Simulation summary

We ran r2SCAN meta-GGA on CaLaPdSi2 [C2/m] and found that its abs. cross section per particle volume (small sphere in water, 400–700 nm) is 19 μm²/μm³ and its abs. cross section per particle volume (small sphere in water, 700–1350 nm) is 6.9 μm²/μm³.

When Ni4Pa3Si4 [Immm, No. 71] is calculated with r2SCAN meta-GGA, the abs. cross section per particle volume (small sphere in water, 400–700 nm) is 14 μm²/μm³ and the abs. cross section per particle volume (small sphere in water, 700–1350 nm) is 4.5 μm²/μm³.

When InZn2Mg6 [Immm, No. 71] is calculated with r2SCAN meta-GGA, the abs. cross section per particle volume (small sphere in water, 400–700 nm) is 6.7 μm²/μm³ and the abs. cross section per particle volume (small sphere in water, 700–1350 nm) is 1.9 μm²/μm³.

We ran r2SCAN meta-GGA on Ti3Ge [Pm-3m, No. 221] and found that its abs. cross section per particle volume (small sphere in water, 400–700 nm) is 16 μm²/μm³ and its abs. cross section per particle volume (small sphere in water, 700–1350 nm) is 5.5 μm²/μm³.

When CaRu2Al9 [P6/mmm] is calculated with r2SCAN meta-GGA, the abs. cross section per particle volume (small sphere in water, 400–700 nm) is 8.4 μm²/μm³ and the abs. cross section per particle volume (small sphere in water, 700–1350 nm) is 3.4 μm²/μm³.

When Sn4In2Zn2Ba3 [P-3m1, No. 164] is calculated with r2SCAN meta-GGA, the abs. cross section per particle volume (small sphere in water, 400–700 nm) is 13 μm²/μm³ and the abs. cross section per particle volume (small sphere in water, 700–1350 nm) is 3.5 μm²/μm³.

When La2Pt3AlGe4 [P-4m2] is calculated with r2SCAN meta-GGA, the abs. cross section per particle volume (small sphere in water, 400–700 nm) is 15 μm²/μm³ and the abs. cross section per particle volume (small sphere in water, 700–1350 nm) is 7.2 μm²/μm³.

When GaRhCoZr [F-43m, No. 216] is calculated with r2SCAN meta-GGA, the abs. cross section per particle volume (small sphere in water, 400–700 nm) is 9.5 μm²/μm³ and the abs. cross section per particle volume (small sphere in water, 700–1350 nm) is 5.3 μm²/μm³.